Task: estimate the r2SCAN meta-GGA result for F on O's site next to Ta on Hf's site in HfZrO4 (space group Pc) (polar orthorhombic phase, Hf and Zr in alternate (001) planes, charge -2, on the O site with 2 Hf at 2.13 to 2.25 Å and 2 Zr at 2.13 to 2.26 Å) (remark: such values missed their lab check).
Answer: O 1s BE(defective) − BE(pristine), initial state only, single atom, higher-valued of 2 kinds of site at 3.2 Å from the defect centre -0.22 eV, initial-state O 1s core-level shift ΔEB with respect to the perfect crystal for the atom at 3.3 Å from the defect centre -0.02 eV, initial-state O 1s core-level shift ΔEB with respect to the perfect crystal for the atom at 3.5 Å from the defect centre -0.18 eV, initial-state O 1s core-level shift ΔEB with respect to the perfect crystal for the atom at 3.7 Å from the defect centre -0.27 eV, initial-state O 1s core-level shift ΔEB with respect to the perfect crystal for the atom at 4.0 Å from the defect centre 0.07 eV and initial-state O 1s core-level shift ΔEB with respect to the perfect crystal for the atom at 4.4 Å from the defect centre -0.38 eV

Task: estimate the harmonic transition-state theory on RPBE//rev-vdW-DF2 result for the reaction Al(N(CH3)2)2(iPr-amd)* → Al(N(CH3)2)2* + iPr-amd* on Al/Cu-terminated θ-CuAl2(101) (iPr-amd: N,N'-diisopropylacetamidinate) (remark: the surface itself rearranges; DFT didn't follow the whole path).
Answer: log10 of the reverse rate coefficient in s⁻¹ per surface site at 300 °C, for unit coverages of the reacting species -0.3 and log10 of the reactive uptake coefficient per gas-surface collision at T = 300 °C -26.1

Q: What does PBE0-D3(BJ)/SMD//B3LYP-D4 give for Si–O bond cleavage in Si(OH)₃-OSi(OH)₃ (a cluster model of SiO₂) by H₃PO₄ in aqueous solution (1 further explicit water, etchant at 1 mol/L, a second alternative to the lowest path found, associative path) (remark: this method missed its lab check)?
A: The Gibbs energy of activation at 25 °C taken as the largest increase from the reactants or any preceding minimum is 82.8 kJ mol⁻¹.

Q: What does r2SCAN meta-GGA give for a Ca_Ga-Mn_Ga pair in wurtzite GaN (space group P6₃mc) (most stable geometry for each charge state) (remark: not checked against measurements)?
A: The (+1/0) CTL above the VBM is 0.82 eV, the pressure coefficient of the (+1/0) charge transition level with respect to the valence band edge is 2 meV/GPa and the rate of change with pressure of EC − ET for the (+1/0) level is 34 meV/GPa.